Calculated properties

Task: estimate the PBEsol result for Tl<sub>2</sub>BiSbSe<sub>4</sub> (C2/m, monoclinic).
Answer: G<sub>H</sub> 23.47 GPa, polycrystalline Young's modulus (Hill) 59.69 GPa, Poisson's ratio (Hill) 0.272, isotropic aggregate V<sub>P</sub> 3.101 km/s, speed of sound (shear waves, polycrystal) 1.736 km/s and θ<sub>D</sub> from elastic constants 189.1 K

Task: estimate the PBEsol result for α-cristobalite SiO<sub>2</sub>(100) surface (P4<sub>1</sub>2<sub>1</sub>2, tetragonal) (t<sub>film</sub> = 10.1 Å).
Answer: specific surface energy 2.0 J m-2
Experimentally, SiO2 (phase not stated) has a mean surface energy of 0.287 J/m² (surface free energy in vacuo).

Q: What does PBEsol give for CuSn<sub>4</sub> (Ccce, orthorhombic)?
A: The average volume per atom is 23 Å^3/atom.

Task: estimate the r2SCAN+D3(BJ) result for a neutral vacancy on the sulfur sublattice (site 1 of 3) in ordered MoS<sub>0.75</sub>Se<sub>1.25</sub> (P3m1, trigonal) (36 atoms/cell).
Answer: calculated ε(lowest unoccupied) − ε(highest occupied) 0.082 eV

Task: estimate the PBE result for a neutral vacancy on the antimony sublattice in ordered Cu<sub>2</sub>Sb<sub>0.5</sub>As<sub>0.5</sub> (P4mm, tetragonal) (24 atoms/cell).
Answer: avg. 1NN radial relaxation around the defect (+ outward, − inward) -0.067 Å and maximum atomic displacement in the host lattice 0.107 Å

Q: What does r2SCAN give for Cd4Hg2SSe5 (P3m1)?
A: The length of lattice vector a is 4.327 Å and the c lattice constant is 21.17 Å.

Q: What does PBEsol give for antimony on the tin site (site 2 of 2) in NbSn<sub>2</sub> (Fddd, orthorhombic) (4.17% Sb-doped)?
A: The mean density of states in a window of roughly ±0.4 eV centred on E<sub>F</sub> is 0.524 states/eV per atom.

Task: estimate the PBEsol result for AlN (F-43m, cubic).
Answer: G<sub>H</sub> 117.4 GPa, polycrystalline Young's modulus (Hill) 295.1 GPa, stiffness matrix element C11 286.8 GPa, stiffness matrix element C12 159.8 GPa, stiffness matrix element C44 177.0 GPa and Poisson's ratio (Hill) 0.257
In experiments on AlN (P63mc), the shear modulus is 131 GPa and the Young's modulus is 300 GPa (ceramic, 95% purity, zero open porosity). In experiments on AlN (hexagonal, P63mc), the Poisson's ratio is 0.25 (ceramic).